Ru(11-20)–single-layer Bi2Se3 interface by r2SCAN+rVV10 with HSE06 band edges (remark: the sheet didn't stay whole; this method failed a lab check: a barrier's change between two contacts, against spectra) → hole injection barrier 1.413 eV
TcSi3 gate electrode on ZrO2 by r2SCAN with HSE06 band edges (remark: a learned potential made the glass; doubtful) → hole injection barrier 4.028 eV
Al0.5Pr0.5O1.29N0.14–4H-SiC interface by r2SCAN with hybrid band edges (remark: a learned potential made the glass; 4f levels left out) → ΔE_v (4H-SiC relative to Al0.5Pr0.5O1.29N0.14) 1.218 eV
crystalline MgW gate electrode on ZrO2 by r2SCAN with HSE06 band edges (remark: a learned potential made the glass; doubtful) → hole injection barrier 4.284 eV
TaZn gate electrode on Al2O3 by r2SCAN with HSE06 band edges (remark: a learned potential made the glass; doubtful) → hole injection barrier 4.414 eV
crystalline NiRe gate electrode on ZrO2, with 2 O/nm² at the interface by r2SCAN with HSE06 band edges (remark: a learned potential made the glass; doubtful) → hole injection barrier 3.384 eV
Mg3Nb gate electrode on SiO2 by r2SCAN with HSE06 band edges (remark: a learned potential made the glass; doubtful) → hole injection barrier 5.837 eV
NiPd on amorphous Al2O3 by r2SCAN with HSE06 band edges (remark: a learned potential made the glass; doubtful) → hole injection barrier 3.58 eV